Calculated properties

Ti at the Σ11 (113)[1-10] symmetric tilt grain boundary in fcc Ir, 1.17 solute atoms per nm² by DFT (r2SCAN) (remark: this method missed its lab check; the solute's site lies off the boundary plane) -> lowest segregation energy E_seg,min with respect to the most stable solute site in bulk Ir (negative if bound) 0.00 eV